Computed values

r²SCAN + one-dimensional multiphonon theory with HSE06 coupling predicts that a rhenium-on-hafnium substitution in monoclinic HfO2 (P2_1/c) (overall spin moment 2 μB when the defect charge is +1, 3 μB when it is 0) (remark: a lower electronic state was found; from an extrapolated curve; other routes probably dominate; depends on where the coupling is taken; such values missed their lab check badly, and real capture can be far faster) has a σ_n (direct multiphonon, 300 K, q = +1) of 4e-15 cm².